{"formula": "Zn replacing Al near the interface of an amorphous Al2O3 layer on amorphous InGaZn4O7", "case": "a-Al2O3 side, 1.9 Å from interface 2, site with 5 O nearest neighbors", "xc": "DFT (r2SCAN)", "remark": "one site in one model; the glass itself may hold the carrier; involves a charge at which the stack's own anions bond to each other; not converged with the cell's size; the same calculation in HSE06 missed its lab check", "(+1/-1) charge transition level above the a-InGaZn4O7 VBM [eV]": 0.05}
{"formula": "interstitial O atom in the vicinity of the a-HfO2/a-InGaZn4O7 interface", "case": "distance 0.1 Å into a-InGaZn4O7 from interface 2, bonding: 2 O (q = +2), 1 Ga + 1 Hf + 1 Zn (q = -2)", "xc": "hybrid DFT (HSE06)", "remark": "one site in one model; a metastable level; the glass itself may hold the carrier; this method missed its lab check", "(0/-1) charge transition level above the a-InGaZn4O7 VBM [eV]": 2.32, "conduction band minimum of amorphous InGaZn4O7 minus the (0/-1) charge transition level [eV]": 0.15, "(0/-1) charge transition level above the a-HfO2 VBM [eV]": 2.34, "conduction band minimum of amorphous HfO2 minus the (0/-1) charge transition level [eV]": 3.21}